Calculated properties

Calculations on thermal ALD of ZrSi2 on Si-terminated ZrSi2(021) (axes c < a < b) from ZrCl4, then SiH2Cl2 (doses: 10 Pa for 2 s then 100 Pa for 10 s, with 5 s purges) with a mean-field microkinetic model on RPBE//rev-vdW-DF2 (worse than guessing on published processes) (remark: this model missed its lab check; some by-products' volatility is assumed; saturation is unsure, as dense layers rebuild the surface; no growth of ZrSi2; that may be false, as this functional puts deposition too far uphill) yield a net GPC (Si, 400 °C) of 0.0082 atoms/nm² and a net GPC (Zr, 400 °C) of 0.00 atoms/nm².
Calculations on the aqueous equilibrium [TaO(H3SiO4)(OH)3(H2O)]⁻ ⇌ [TaO(H2SiO4)(OH)3(H2O)]²⁻ + H⁺ (ligand, in any protonation state: silicate) with PBE0-D3(BJ)/SMD//B3LYP-D4 with no outer waters and a literature proton hydration energy (remark: the same calculation in ωB97M-V/SMD missed its lab check; the method's mean absolute error on like measurements is 4.1 log units) yield a dissociation constant (pKa, 25 °C) of 15.0.
Calculations on a surface P atom (bonded to 3 In, and to Mo of the adsorbate; 0.3 Å below the adsorbate-free surface's top heavy atom) beside intact adsorbed MoF6 on clean InP(110) (coverage 0.68 per nm²) with r2SCAN ΔSCF on r2SCAN+rVV10 geometries (remark: its lab check passed, but had no case like this) yield an E_B(P 2p3/2) (adsorbate-free surface E_vac = 0, calibrated to one experimental line) of 133.68 eV, a phosphorus 2p3/2 core-electron binding energy shift (ΔCEBE) from the same level in the substrate of 0.36 eV, a P 2p3/2 BE shift from the substrate line (initial-state part only) of 0.36 eV and a P 2p3/2 XPS shift due to final-state effects, measured from the substrate's own peak of 0.00 eV.
Calculations on an N atom (bonded to 1 H at 1.02 Å and 2 Si at 1.67 to 1.72 Å; 5.7 Å from the defect's centre; 1.5 Å into the amorphous Si3N4 from the interface) at an N vacancy (charge -1; 1.2 Å into the amorphous Si3N4 from the interface) in a stack of Si3N4 film on the Si(111) substrate with PBEsol ΔSCF on HSE06 geometries (remark: atoms' shifts narrowly missed their lab check; one small model of the interface) yield a ΔBE (N 1s, same atom, with defect minus without) of -0.27 eV, a N 1s core-level shift in the initial-state approximation, with respect to the same atom in the absence of the defect of -0.26 eV and a final-state relaxation contribution to the N 1s BE shift vs. the same atom with no defect of -0.01 eV.
Calculations on a Si atom (in C4H12NSi; bonded to 2 H and N, and to O of the surface) of the adsorbed product of the step O-H* + SiH2(NEt2)2 → O-SiH2(NEt2)* + HNEt2 on Si(100)-(2×1), with one OH and one H on each dimer, and every OH on the same side of the row (coverage 0.85 per nm²) with PBEsol ΔSCF on r2SCAN+rVV10 geometries (remark: its lab check passed, but had no case like this; the surface is metastable, as it has a lower form; the product may have lower forms) yield an E_B(Si 2p3/2) (adsorbate-free surface E_vac = 0, calibrated to one experimental line) of 105.98 eV and a silicon 2p3/2 core-electron binding energy shift (ΔCEBE) from the same level in the substrate of 2.27 eV.
With r2SCAN, we obtain for a Ga atom (bonded to 5 O; 3.33 Å from the defect) at an O vacancy holding one H (charge -1; as H on metal; the missing O was bonded to 1 In and 2 Ga; nearest metals Ga at 1.4 Å, Ga at 1.6 Å, In at 2.4 Å, Ga at 2.9 Å and Ga at 3.4 Å) in a-In-Ga-O (cation ratio In:Ga = 1:5) (remark: such values missed their lab check; a learned potential made the glass; metals trap two of the electrons, and in HSE06 such forms are almost never as stable as charge +1) a C_Q(⁷¹Ga) of -16.6 MHz and an electric-field-gradient (EFG) asymmetry η of 0.41.
With LC-ωPBE-D3(BJ)/SMD//B3LYP-D4, we obtain for Si-Si bond cleavage in Si(OH)3-SiH(SiH3)2 (a cluster model of silicon) by OH⁻ in aqueous solution (3 further explicit waters, etchant at 1 mol/L, associative path) (remark: this method missed its lab check) a Gibbs free energy of association of the separated reactants into the reactant complex at 25 °C of -10.3 kJ mol⁻¹, a G_rel of the Si–O bond-forming, H-transfer transition state TS1 (25 °C, zero at separated reactants) of 42.5 kJ mol⁻¹, a relative free energy ΔG of the adduct IM1 at 25 °C (separated reactants taken as zero) of 16.4 kJ mol⁻¹, a relative free energy of the bond-cleaved second intermediate bearing a new group on its center (25 °C, sum of isolated reactants set to zero) of -18.6 kJ mol⁻¹, a Gibbs free energy of TS3 (H transfer) relative to the separated reactants at 25 °C of -11.3 kJ mol⁻¹ and a relative free energy of the product complex (PC) at 25 °C, with the sum of the isolated reactants set to zero of -94.7 kJ mol⁻¹.
Calculations on a Ga atom (bonded to 4 O; to 5 O without the defect; 2.72 Å from the defect) at an O vacancy holding one H (charge +1; as H on metal; the missing O was bonded to 2 In and 1 Ga; nearest metals In at 2.1 Å, In at 2.3 Å, Ga at 2.7 Å, Zn at 3.0 Å and Ga at 3.2 Å) in amorphous In-Ga-Zn oxide (In:Ga:Zn = 2:1:3) with r2SCAN (remark: not checked against measurements; a learned potential made the glass; includes a lasting rearrangement of the glass; without the cell's charged background, about 0.2 eV higher per unit of positive charge; with the core hole its sign may differ) yield a Ga 1s binding energy shift in the initial-state approximation, relative to the Ga mean in the pristine film of 0.08 eV and an initial-state gallium 1s core-electron binding energy minus that of the same atom without the defect of 0.21 eV.
Calculations on oxygen interstitial close to the amorphous HfO2/amorphous InGaZnO4 interface (0.8 Å into the amorphous HfO2 from interface 2, bonded to 1 Hf + 1 In + 1 O at charge 0, bonded to 3 Hf + 1 In at charge -2) with HISS (remark: one site in one model; a metastable level in HSE06; not converged with the cell's size; the same calculation in HSE06 missed its lab check) yield a thermodynamic charge-state transition energy (-1/-2) measured from the valence band top of amorphous InGaZnO4 of 2.44 eV.
Calculations on an ordered monolayer of the thiol C4H10S (R-SH → RS* + H*, R = butyl, H* on a surface anion) on clean hexagonal La2O3(0001) (4.99 molecules per nm², 2 per cell) with r2SCAN+rVV10 on rev-vdW-DF2 geometries (remark: not checked against measurements; includes a rearrangement of the surface) yield a ΔE_rxn per molecule (vs uncoated surface + gas, negative if favourable) of -1.42 eV.
Calculations on the gas-phase ion-pair formation e⁻ + PMe2(NEt2) → PMe2⁻ + NEt2⁺ (rearranged) + e⁻ with CCSD(T)//ωB97X-D3(BJ) (remark: not checked against measurements) yield a minimum energy thermochemically required for the reaction at 0 K of 7.46 eV.
Calculations on oxidation of the Si-Si bond of SiH(SiH3)F-SiH3 (Si cluster model) by H2O2(aq) with F⁻(aq) (3 further explicit waters, etchant at 1 mol/L, its parts already together, multistep oxidation) with ωB97M-V/SMD//B3LYP-D4 (remark: this method missed its lab check; the change with temperature is unreliable) yield a Gibbs energy of activation at 80 °C taken as the largest increase from the reactants or any preceding minimum on or off the reaction path of 58.7 kJ mol⁻¹ and a common logarithm of the transition-state theory (TST) rate per bond per second with 1 molar pre-associated etchant at 80 °C of 4.2.